amorphous SiO$_{2}$ with 4.1 OH groups/nm², C atom (in a molecule with no bond to the surface; bonded to 2 H, N and C; one of 3 alike) of intact adsorbed NEt3, adsorption density 0.69 nm⁻²
functional: r2SCAN ΔSCF on r2SCAN+rVV10 geometries
remark: its lab check passed, but had no case like this; one small patch, and a learned potential made the glass; the surface is metastable, as it has a lower form; at best metastable, as a reacted form is lower
E$_{B}$(C 1s) (adsorbate-free surface E$_{vac}$ = 0, calibrated to one experimental line): 291.28 eV

Ru(0001), with a quarter layer of O in hcp hollows (2×2), C atom (bonded to O and Ru, and to 3 Ru of the surface; one of 3 alike) of intact adsorbed tricarbonyl(1,3-cyclohexadiene)ruthenium, coverage 0.99 per nm²
functional: RPBE ΔSCF on r2SCAN+rVV10 geometries
remark: its lab check passed, but had no case like this
C 1s core-level binding energy relative to E$_{F}$ (calibrated against one experimental peak): 285.47 eV

amorphous HfO$_{2}$ with 6.7 OH groups/nm², C atom (bonded to H, O and 2 C) of intact adsorbed AlMe2(OiPr), adsorption density 0.84 nm⁻²
functional: HSE06 ΔSCF on r2SCAN+rVV10 geometries
remark: its lab check passed, but had no case like this; one small patch, and a learned potential made the glass
E$_{B}$(C 1s) (adsorbate-free surface E$_{vac}$ = 0, calibrated to one experimental line): 290.86 eV

Mo(110), with half a layer of O in threefold hollows (2×1), C atom (bonded to H, 2 C and Co; one of 5 alike) of intact adsorbed CoCp(CO)2, coverage 0.89 per nm²
functional: r2SCAN ΔSCF on r2SCAN+rVV10 geometries
remark: its lab check passed, but had no case like this
C 1s core-level binding energy relative to E$_{F}$ (calibrated against one experimental peak): 284.35 eV